Simulation summary

formula	symmetry	theory	remark	mean electron effective mass [m_e]
tetragonal Na2CsNbO4	No. 121	HSE06 hybrid DFT	-	0.61
monoclinic Mg2CdC3N6	No. 12	r2SCAN meta-GGA	doubtful	1.06
tetragonal Cd2SbI	No. 122	r2SCAN meta-GGA	-	0.11
monoclinic Fr2Ga2As2O	No. 12	BEEF-vdW	doubtful	0.15
tetragonal MgZnCdHgSe4	No. 82	MS-PBEl	-	0.10
tetragonal Ca4SbTe2Cl	No. 139	DFT-LDA	doubtful	0.35
monoclinic Ba2SbNbO6	No. 12	DFT (PBEsol)	-	0.45
trigonal Ca2OsO6	No. 147	DFT (PBEsol)	-	1.14